SnBr2 (P63/m): calculated and measured properties

Lattice constant c
- calculated, r2SCAN+rVV10: 4.326 Å
- calculated, r2SCAN meta-GGA: 4.339 Å
- lab: 4.357 Å (hexagonal, single crystal, X-ray diffraction)

Lattice constant a
- calculated, r2SCAN+rVV10: 12.35 Å
- calculated, r2SCAN meta-GGA: 12.77 Å
- lab: 12.282 Å (hexagonal, single crystal, X-ray diffraction)